Al(CH3CH(CH2)CH3)(CH2CHCH2) adsorbed on Al-terminated NiAl(100)
functional: RPBE//rev-vdW-DF2
remark: the same calculation in rev-vdW-DF2 missed its lab check
formation energy E_f with respect to solid aluminum and gaseous CH4 and H2: 5.38 eV